First-principles data

the gas-phase dissociative ionization e⁻ + SbH2Ph → SbHPh + H⁺ + 2 e⁻ was studied in r²SCAN-D4//ωB97X-D3(BJ) (remark: not checked against measurements), where its minimum energy thermochemically required for the reaction at 0 K equals 16.22 eV.

the polar dissociation of an isolated SiF₂(NiPr₂) molecule to SiF(NiPr₂)⁺ and F⁻ by electron impact was studied in ωB97M-V//ωB97X-D3(BJ) (remark: not checked against measurements), where its minimum energy thermochemically required for the reaction at 0 K equals 9.30 eV.

Within ωB97M-V//ωB97X-D3(BJ), the appearance of H⁺ from gaseous NH₂OH under electron impact (co-products: HONH + 2 e⁻) (parent molecule: hydroxylamine) is found to have a minimum energy thermochemically required for the reaction at 0 K of 17.01 eV.

the gas-phase ion-pair formation e⁻ + WO2Me → W(O)Me⁺ + O⁻ + e⁻ was studied in PBE0-D3(BJ)//ωB97X-D3(BJ) (remark: not checked against measurements), where its minimum energy thermochemically required for the reaction at 0 K equals 13.42 eV.

the EI fragmentation Fe(CO)₃(PH₃) + e⁻ → [PH₃]⁺ + Fe(CO)₃ + 2e⁻ (gas phase) was studied in PBE0-D3(BJ)//ωB97X-D3(BJ) (remark: not checked against measurements; a ground state's spin is unsure), where its minimum energy thermochemically required for the reaction at 0 K equals 10.94 eV.

the polar dissociation of an isolated NbFCl₃ molecule to NbFCl₂⁺ and Cl⁻ by electron impact was studied in B2GP-PLYP-D3(BJ)//ωB97X-D3(BJ) (remark: not checked against measurements), where its minimum energy thermochemically required for the reaction at 0 K equals 8.71 eV.

Cl-atom loss on electron ionization of gaseous SiCl₂(NCO) (products: SiCl(NCO)⁺ + Cl + 2 e⁻) was studied in PBE0-D3(BJ)//ωB97X-D3(BJ) (remark: not checked against measurements), where its minimum energy thermochemically required for the reaction at 0 K equals 12.24 eV.

Within CCSD(T)//ωB97X-D3(BJ), dissociative electron attachment to gas-phase C₂HCl₃ yielding Cl⁻ and CCl₂CH (parent molecule: trichloroethylene) (remark: not checked against measurements) is found to have a minimum energy thermochemically required for the reaction at 0 K of 0.48 eV.

the gas-phase electron-impact dissociative ionization e + AlH(PH₃) → AlH⁺ + PH₃ + 2e was studied in CCSD(T)//ωB97X-D3(BJ) (remark: not checked against measurements), where its minimum energy thermochemically required for the reaction at 0 K equals 8.50 eV.

Within CCSD(T)//ωB97X-D3(BJ), dissociative electron attachment to gas-phase MoClBr₃ yielding Cl⁻ and MoBr₃ (remark: not checked against measurements; some of this molecule's thresholds have a large triples correction) is found to have a minimum energy thermochemically required for the reaction at 0 K of -0.12 eV.

Within PBE0-D3(BJ)//ωB97X-D3(BJ), the gas-phase ion-pair formation e⁻ + InMe2(OSiMe3) → InMe2⁺ + OSiMe3⁻ + e⁻ (remark: not checked against measurements) is found to have a minimum energy thermochemically required for the reaction at 0 K of 7.10 eV.

the gas-phase dissociative electron attachment e⁻ + HfCl3(StBu) → HfCl3⁻ + StBu was studied in r²SCAN-D4//ωB97X-D3(BJ) (remark: not checked against measurements), where its minimum energy thermochemically required for the reaction at 0 K equals 2.80 eV.

dissociative electron attachment to gas-phase HfCl(NH₂)₂ yielding Cl⁻ and Hf(NH₂)₂ was studied in ωB97M-V//ωB97X-D3(BJ) (remark: not checked against measurements; the spin-orbit correction may lower a closed shell slightly too much), where its minimum energy thermochemically required for the reaction at 0 K equals 1.57 eV.

Within PBE0-D3(BJ)//ωB97X-D3(BJ), gas-phase negative ion formation via e⁻ + PtF₆ → PtF₅⁻ + F (remark: not checked against measurements) is found to have a minimum energy thermochemically required for the reaction at 0 K of -3.34 eV.

electron-impact ion-pair formation from gas-phase ClCN giving N⁺ and CCl⁻ (parent molecule: cyanogen chloride) was studied in ωB97M-V//ωB97X-D3(BJ) (remark: not checked against measurements), where its minimum energy thermochemically required for the reaction at 0 K equals 21.28 eV.

Within ωB97M-V//ωB97X-D3(BJ), the gas-phase dissociative electron attachment e⁻ + GaMe2(NiPr2) → GaMe2 + NiPr2⁻ (remark: not checked against measurements) is found to have a minimum energy thermochemically required for the reaction at 0 K of 2.61 eV.

Within r²SCAN-D4//ωB97X-D3(BJ), the gas-phase dissociative ionization e⁻ + SiCl3(OMe) → SiCl2(OMe)⁺ + Cl + 2 e⁻ (remark: not checked against measurements) is found to have a minimum energy thermochemically required for the reaction at 0 K of 12.06 eV.

Within B2GP-PLYP-D3(BJ)//ωB97X-D3(BJ), the gas-phase dissociative electron attachment e⁻ + GaMe(OAc) → Ga(OAc) + CH3⁻ (remark: not checked against measurements) is found to have a minimum energy thermochemically required for the reaction at 0 K of 1.08 eV.

Within r²SCAN-D4//ωB97X-D3(BJ), the gas-phase dissociative ionization e⁻ + GaCl2(OiPr) → GaCl2 + OiPr⁺ (rearranged) + 2 e⁻ (remark: not checked against measurements) is found to have a minimum energy thermochemically required for the reaction at 0 K of 9.20 eV.

Within PBE0-D3(BJ)//ωB97X-D3(BJ), the gas-phase dissociative electron attachment e⁻ + SiMe(OMe) → Si(OMe)⁻ + CH3 (remark: not checked against measurements) is found to have a minimum energy thermochemically required for the reaction at 0 K of 2.50 eV.

Within r²SCAN-D4//ωB97X-D3(BJ), gas-phase negative ion formation via e⁻ + PS₂ → PS⁻ + S (remark: not checked against measurements) is found to have a minimum energy thermochemically required for the reaction at 0 K of 1.82 eV.

Within r²SCAN-D4//ωB97X-D3(BJ), the gas-phase dissociative electron attachment e⁻ + ZrCl4(NCMe) → ZrCl4⁻ + MeCN (NCMe: acetonitrile) (remark: not checked against measurements) is found to have a minimum energy thermochemically required for the reaction at 0 K of -0.81 eV.

the gas-phase dissociative ionization e⁻ + Si(CH2tBu)Cl3 → SiCl3 + CH2tBu⁺ (rearranged) + 2 e⁻ was studied in ωB97M-V//ωB97X-D3(BJ) (remark: not checked against measurements), where its minimum energy thermochemically required for the reaction at 0 K equals 10.31 eV.

Within r²SCAN-D4//ωB97X-D3(BJ), the gas-phase ion-pair formation e⁻ + GeH(OMe) → Ge(OMe)⁺ + H⁻ + e⁻ (remark: not checked against measurements) is found to have a minimum energy thermochemically required for the reaction at 0 K of 8.72 eV.